Calculated properties

## otherwise clean Si(001)-2×1, reaction H* + H* → H2(g) (recombinative desorption) at the two atoms of one dimer (Si-H and Ge-H), 2.36 nm² cell
r2SCAN+rVV10 results
remark: other bonds change too; the surface rearranged as it relaxed
ZPVE correction to the activation barrier: -0.10 eV
change in zero-point energy on reaction to the separated products: -0.16 eV

## otherwise clean Si0.25Ge0.75(001)-(2×1) coherently strained to Si (−3.0% strain), reaction Cl* + H* → HCl(g) (recombinative desorption) at neighbouring atoms of two dimers in one row (Si-Cl and Si-H), 2.36 nm² surface cell
r2SCAN+rVV10 results
remark: one random arrangement of the alloy; the saddle may be that of another motion
ZPVE correction to the activation barrier: -0.05 eV

## clean (100) facet of MgO, etch step COF2(g) → COF (on 1 Mg and 1 O) + F (on 2 Mg) (COF2 breaking its C-F bond), 1.41 nm² surface cell
r2SCAN+rVV10 results
remark: the path starts from an adduct; the saddle covers only a later part of the step; the saddle may be that of another motion
zero-point correction to the activation barrier (from the start of the path): 0.00 eV

## α-cristobalite SiO2(101) with 4.9 single Si-OH groups per nm², reaction O-Mg(C5H5)* + NH3 → O-Mg(NH2)* + CpH (co-reactant's ligand exchange; following O-H* + MgCp2 → O-Mg(C5H5)* + CpH; the grafted Mg is bonded to one O and one OH of the surface), 1.63 nm² surface cell
r2SCAN+rVV10 results
change in activation energy on including ZPE, with the adsorbed state as the initial state: -0.17 eV
ZPE correction to the transition state energy, referenced to the separated reactants: -0.05 eV
change in zero-point energy on adsorption, before reaction: 0.12 eV

## hydrogen-covered 4H-SiC(000-1), reaction H* + H* → H2(g) (recombinative desorption) at two neighbouring top atoms (C-H and C-H), 0.98 nm² surface cell
r2SCAN+rVV10 results
ZPVE correction to the activation barrier: -0.28 eV
change in zero-point energy on reaction to the separated products: -0.32 eV

## Ru(0001) with a terrace Cl coverage of 1.0 nm⁻², etch step *RuCl + *Cl → RuCl2(g) (the Ru is an adatom, and takes Cl from the terrace), 1.01 nm² surface cell
r2SCAN+rVV10 results
zero-point vibrational energy correction to the activation barrier: -0.01 eV

## (111) surface of silicon with every outermost atom terminated by a single hydrogen atom, etch step (*Si)GeHCl2 → *SiH + GeCl2(g) (GeCl2 leaving), 1.15 nm² surface cell
r2SCAN+rVV10 results
zero-point correction to the activation barrier: -0.06 eV
zero-point correction to the reaction energy (to the separated products): -0.04 eV

## bare Al(111), reaction MoCl4* → MoCl3* + Cl* (further dissociation; following MoCl5 → MoCl4* + Cl*; the grafted Mo is bonded to four Al of the surface), 1.10 nm² cell
r2SCAN+rVV10 results
remark: other bonds change too; the saddle covers only part of the step; the saddle may be that of another motion
ZPVE correction to the activation barrier: -0.01 eV

## clean silicon (001) 2×1 surface with one phosphorus atom in the nearest like top-layer site not bonded to the site, reaction BH3(g) → BH2* + H* (dissociative adsorption) at the two atoms of one dimer (bare Si and bare Si), 2.36 nm² surface cell
r2SCAN+rVV10 results
change in activation energy on including ZPE, with the adsorbed state as the initial state: -0.04 eV
ZPE correction to the transition state energy, referenced to the separated reactants: 0.06 eV
change in zero-point energy on adsorption, before reaction: 0.10 eV
ZPE correction to the reaction energy, separated reactants → product: 0.07 eV

## β-Si3N4(0001) with 6.0 NH2 and 6.0 NH per nm², reaction N-SiH2Cl* + H → N-SiHCl* + H2 (hydrogen abstraction by a radical; following N-H* + SiH2Cl2 → N-SiH2Cl* + HCl; the grafted Si is bonded to one NH of the surface), 1.50 nm² cell
r2SCAN+rVV10 results
change in activation energy on including ZPE, with the adsorbed state as the initial state: -0.04 eV
ZPE correction to the transition state energy, referenced to the separated reactants: -0.01 eV
change in zero-point energy on adsorption, before reaction: 0.03 eV
zero-point energy correction to the reaction energy from the separated reactants to the separated products: 0.02 eV

## hydroxylated hexagonal-phase La2O3 (0001) (OH coverage = 10.0 nm⁻²), reaction O-H* + AlMe2(OiPr) → O-AlMe(OiPr)* + CH4 (first ligand exchange), 1.20 nm² surface cell
r2SCAN+rVV10 results
change in activation energy on including ZPE, with the adsorbed state as the initial state: -0.07 eV
ZPE correction to the transition state energy, referenced to the separated reactants: -0.05 eV
change in zero-point energy on adsorption, before reaction: 0.02 eV
zero-point energy correction to the reaction energy from the separated reactants to the separated products: 0.02 eV

## Ge(001)-(2×1):H, reaction SiCl2(g) + H* → SiHCl2* (insertion in a surface bond) at a surface Sn atom next to Ge, 2.56 nm² surface cell
r2SCAN+rVV10 results
change in activation energy on including ZPE, with the adsorbed state as the initial state: -0.02 eV
ZPE correction to the transition state energy, referenced to the separated reactants: 0.02 eV
change in zero-point energy on adsorption, before reaction: 0.04 eV
ZPE correction to the reaction energy, separated reactants → product: 0.10 eV

## otherwise H-covered Ge(110), reaction Si2H6(g) → Si2H5* + H* (dissociative adsorption) at two bonded surface atoms (bare Ge and bare Ge), 1.36 nm² cell
r2SCAN+rVV10 results
change in activation energy on including ZPE, with the adsorbed state as the initial state: -0.03 eV
ZPE correction to the transition state energy, referenced to the separated reactants: -0.01 eV
change in zero-point energy on adsorption, before reaction: 0.02 eV
ZPE correction to the reaction energy, separated reactants → product: 0.05 eV

## monoclinic ZrO2(-111) ALD starting surface with 4.5 bridging hydroxyls (OH) per nm², reaction O-H* + Zr(NEtMe)4 → O-Zr(NEtMe)3* + HNEtMe (first ligand exchange), 1.33 nm² surface cell
r2SCAN+rVV10 results
remark: crowded by its periodic images
change in activation energy on including ZPE, with the adsorbed state as the initial state: -0.10 eV
ZPE correction to the transition state energy, referenced to the separated reactants: -0.08 eV

## Nb(110) with a terrace F coverage of 0.8 nm⁻², etch step *NbF4 + *F → NbF5(g) (the Nb is an adatom, and takes F from the terrace), 1.23 nm² surface cell
r2SCAN+rVV10 results
remark: other bonds change too
zero-point vibrational energy correction to the activation barrier: -0.02 eV
zero-point vibrational energy correction to the reaction energy, final state the separated products: -0.01 eV

## hydroxylated alpha-Al2O3 (0001) surface with 15.3 bridging OH groups per square nanometre, reaction O-H* + SiCl4 → O-SiCl3* + HCl (first ligand exchange), 1.37 nm² surface cell
r2SCAN+rVV10 results
change in activation energy on including ZPE, with the adsorbed state as the initial state: -0.02 eV
ZPE correction to the transition state energy, referenced to the separated reactants: -0.01 eV
change in zero-point energy on adsorption, before reaction: 0.01 eV
zero-point energy correction to the reaction energy from the separated reactants to the separated products: -0.13 eV

## uncovered Ir(111) surface, reaction BCl3 → BCl2* + Cl* (dissociative adsorption), 1.02 nm² surface cell
r2SCAN+rVV10 results
change in activation energy on including ZPE, with the adsorbed state as the initial state: -0.01 eV
ZPE correction to the transition state energy, referenced to the separated reactants: -0.02 eV
change in zero-point energy on adsorption, before reaction: -0.01 eV
ZPE correction to the reaction energy, separated reactants → product: -0.01 eV

## GaAs(110), with one OH on each top Ga and one H on each top As, etch step *AsH + HF(g) → F (on 1 Ga) + *AsH-H (HF splitting its H-F bond), 1.35 nm² surface cell
r2SCAN+rVV10 results
remark: the surface is metastable, as it has a lower form
ZPE(TS) − ZPE(adsorbed state): -0.02 eV
ZPE correction to the transition-state energy (vs. separated reactants): 0.05 eV
ZPVE correction to the adsorption energy before reaction: 0.07 eV
ZPE correction to the reaction energy (separated reactants → product): 0.05 eV

## clean AlN(11-20), reaction In (adatom) + Al (top layer) → In (top layer) + Al (adatom) (an adatom's exchange into the top layer), 1.07 nm² cell
r2SCAN+rVV10 results
zero-point correction to the activation barrier (from an intermediate): -0.07 eV
ZPE correction to the reaction energy: -0.03 eV

## hydroxylated (-111) surface of monoclinic HfO2, bearing 2.3 terminal and 2.3 bridging OH groups per square nanometre, reaction O-H* + O-Hf(C5H5)(NMe2)2* → (O)2Hf(C5H5)(NMe2)* + HNMe2 (later ligand exchange; following O-H* + HfCp(NMe2)3 → O-Hf(C5H5)(NMe2)2* + HNMe2; the grafted Hf is bonded to two O of the surface), 1.31 nm² surface cell
r2SCAN+rVV10 results
ZPVE correction to the activation barrier: -0.14 eV
change in zero-point energy on reaction to the separated products: -0.06 eV

## fluorinated rutile GeO2(110), with 5.6 terminal F and 5.6 bridging F per nm², etch step *GeF2 + HF(g) → *GeF2-F + H (on 1 O) (HF splitting its H-F bond), at a site with one Ge that starts bonded to O at 1.84, O at 1.84, O at 1.86, O at 1.86, F at 1.92 and F at 1.92 Å, 1.07 nm² cell
r2SCAN+rVV10 results
remark: other bonds change too; sensitive to the slab's thickness
ΔE_ZPE, adsorbed reactant to TS: -0.04 eV
zero-point energy correction to the TS energy with respect to the isolated reactants: 0.02 eV

## clean (11-20)-oriented GaN surface, reaction Si (adatom) + Ga (top layer) → Si (top layer) + Ga (adatom) (an adatom's exchange into the top layer), 1.14 nm² surface cell
r2SCAN+rVV10 results
remark: its electronic state is in doubt
ZPVE correction to the activation barrier: -0.02 eV

## clean Si0.75Ge0.25(001)-(2×1), reaction AsH3(g) → AsH2* + H* (dissociative adsorption) at the two atoms of one dimer (bare Si and bare Si), 2.41 nm² surface cell
r2SCAN+rVV10 results
remark: one random arrangement of the alloy
change in activation energy on including ZPE, with the adsorbed state as the initial state: -0.08 eV
ZPE correction to the transition state energy, referenced to the separated reactants: -0.01 eV
change in zero-point energy on adsorption, before reaction: 0.07 eV
ZPE correction to the reaction energy, separated reactants → product: 0.07 eV